First-principles data

We ran r2SCAN on Sr substituting for Ba in BaV3O8 in P21/m (1 in 4) and found that its unit-cell parameter a is 7.400 Å, its length of lattice vector b is 5.528 Å, its cell length c is 8.181 Å, its ⟨d_NN⟩ (dopant site, 12-fold coordination) is 2.961 Å and its volume change per atom is -1.092 %.
When HfZrAu2 in P4mm is calculated with r2SCAN, the unit-cell parameter a is 3.515 Å, the cell length c is 6.347 Å, the density is 14.06 g cm⁻³, the mean nearest-neighbour distance is 2.861 Å and the average nearest-neighbor distance around Au (CN = 14) is 3.121 Å.
When MoNi2Si3 in Pmc21 is calculated with r2SCAN, the unit-cell parameter a is 3.415 Å, the length of lattice vector b is 8.659 Å, the cell length c is 5.187 Å, the density is 6.443 g cm⁻³, the mean nearest-neighbour distance is 2.302 Å and the average nearest-neighbor distance around Mo (CN = 10) is 2.615 Å.
When bromine replacing tellurium (Br_{Te}) in Y2TeSe in P4mm (1/8 substitution) is calculated with r2SCAN, the unit-cell parameter a is 4.116 Å, the cell length c is 6.278 Å, the ⟨d_NN⟩ (dopant site, 6-fold coordination) is 3.030 Å and the volume change per atom is -0.971 %.
When lithium replacing germanium (Li_{Ge}) in spinel nickel germanate (1/4 substitution) is calculated with r2SCAN, the unit-cell parameter a is 8.198 Å, the ⟨d_NN⟩ (dopant site, 4-fold coordination) is 1.996 Å and the volume change per atom is -0.918 %.
When mercury replacing zinc (Hg_{Zn}) (site 4 of 4) in MgCdZn4Te6 in P3m1 (1/12 substitution) is calculated with r2SCAN, the unit-cell parameter a is 4.426 Å, the cell length c is 21.82 Å, the ⟨d_NN⟩ (dopant site, 4-fold coordination) is 2.834 Å and the volume change per atom is 1.201 %.
When magnesium replacing lithium (Mg_{Li}) in LiWF6 in Fm-3m (1/4 substitution) is calculated with r2SCAN, the unit-cell parameter a is 7.821 Å, the ⟨d_NN⟩ (dopant site, 6-fold coordination) is 1.956 Å and the volume change per atom is 1.440 %.
When tin replacing phosphorus (Sn_{P}) (next to 4 Al) in In2Al3P3As2 in Cm (doped with 11.1% tin) is calculated with r2SCAN, the unit-cell parameter a is 13.58 Å, the length of lattice vector b is 4.097 Å, the cell length c is 9.955 Å, the ⟨d_NN⟩ (dopant site, 4-fold coordination) is 2.649 Å and the volume change per atom is 2.732 %.
When molybdenum replacing bismuth (Mo_{Bi}) in Cu3BiS4 in Pmn21 (1/4 substitution) is calculated with r2SCAN, the unit-cell parameter a is 7.537 Å, the length of lattice vector b is 6.539 Å, the cell length c is 6.359 Å, the ⟨d_NN⟩ (dopant site, 4-fold coordination) is 2.298 Å and the volume change per atom is -2.856 %.
We ran PBEsol on arsenic pentasulfide (As2S5) in Fdd2 and found that its unit-cell parameter a is 10.55 Å, its length of lattice vector b is 22.46 Å and its cell length c is 6.433 Å.
We ran PBEsol on Fe5Rh in P-3m1 and found that its unit-cell parameter a is 4.049 Å and its cell length c is 4.974 Å.
We ran PBEsol on VMn2Al5 in I4/mmm and found that its unit-cell parameter a is 3.815 Å and its cell length c is 14.95 Å.